| crystal | symmetry | system | functional | remark | result |
|---|---|---|---|---|---|
| Cr3Co | Cmcm | - | BEEF-vdW | doubtful | density of states within about 0.2 eV of the Fermi level 0.749 states/eV per atom; spin polarisation near the Fermi level 56.13 %; largest spin moment on one atom 1.283 μB |
| corundum-type O3V2(10-11) | - | 6.0 Å film | PBEsol+SOC | - | density of states within about 0.2 eV of the Fermi level 0.484 states/eV per atom; largest spin moment on one atom 2.083 μB; largest orbital moment on one atom, in size 0.038 μB |
| AuBa3(110) | Cmcm, orthorhombic | 4.2 Å film | HSE06 | doubtful | density of states within about 0.2 eV of the Fermi level 1.143 states/eV per atom |
| Sc2AsS | R-3m | (10-10) surface, 10.8 Å film | r2SCAN | - | density of states within about 0.2 eV of the Fermi level 0.486 states/eV per atom |
| IrLa6Sn2(10-10) | P-62m, hexagonal | 22.0 Å film | PBEsol | - | density of states within about 0.2 eV of the Fermi level 1.096 states/eV per atom |
| Br6Fr2W(111) | Fm-3m, cubic | 18.5 Å film | PBEsol | - | density of states within about 0.2 eV of the Fermi level 1.333 states/eV per atom |
| CaZn | Pm-3m, cubic | - | HSE06 | - | density of states within about 0.2 eV of the Fermi level 0.535 states/eV per atom; mean Fermi velocity 8.227 10⁵ m/s |
| MgSn2 | C2/m | - | BLYP | - | density of states within about 0.2 eV of the Fermi level 0.399 states/eV per atom |